Calculated properties

Q: What does HSE06@PBE give for a neutral Ge-on-Si antisite defect (Ge$_{\mathrm{Si}}$) (site 2 of 9) in ordered Ge$_{0.1}$Si$_{0.9}$ (Cm) (30 atoms per supercell) (remark: doubtful: the k-points may have missed a band edge, or a crossing of bands)?
A: The calculated widest gap near the Fermi level is 1.241 eV and the calculated gap between filled and empty levels is 1.241 eV.

Q: What does PBEsol give for a sheet of WSeTe?
A: The electron affinity is 3.44 eV.